Task: estimate the DD-RSH-CAM result for Ga incorporated on the Cd sublattice (GaCd) in wurtzite cadmium monosulfide (P6₃mc) (remark: this method missed its lab check).
Answer: most positive thermodynamically stable charge state 1 e and lower limit of the stable charge states 0.00 e

Task: estimate the DD-RSH-CAM result for Bi on S's site in 2H-MoS2 (P63/mmc) (remark: this method missed its lab check).
Answer: most positive thermodynamically stable charge state 0.00 e and lower limit of the stable charge states -1 e